hydroxylated (101) face of α-cristobalite (SiO$_{2}$) bearing 4.9 Q³ silanols per nm², etch step (*CH2)SiF3 + HF(g) → *CH3 + SiF4(g) (HF breaking the last Si-C back bond), 1.63 nm² supercell by HSE06-D3(BJ)//r2SCAN+rVV10 with a CCSD(T) cluster correction (remark: r2SCAN+rVV10 missed its lab check on barriers) => activation energy from the adsorbed state 2.17 eV, transition state energy E$_{TS}$ referenced to the free reactants 1.60 eV, reverse barrier from the adsorbed products 2.88 eV